Calculated properties

[RS-DDH] K2Ti2O5 [C2/m, #12], point defect N_O (next to 1 Ti), 1 in 20 (remark: doubtful): calculated widest gap near the Fermi level = 3.559 eV
[HSE06] GaAlBAs3 [Cm, #8], neutral point defect v_As (site 2 of 3), 36-atom cell: calculated widest gap near the Fermi level = 0.714 eV, calculated gap between filled and empty levels = 0.000 eV
[HSEsol] LiLa2ReO6 [P21/c], neutral Li-on-La antisite, 40-atom cell: calculated widest gap near the Fermi level = 1.660 eV, calculated gap between filled and empty levels = 1.047 eV, net spin moment of the cell = 6 μB, largest spin moment on one atom = 1.037 μB
[PBE0-1/3] In3GaAs3Sb [P1, #1] (remark: doubtful): calculated widest gap near the Fermi level = 1.004 eV, calculated gap between filled and empty levels = 1.004 eV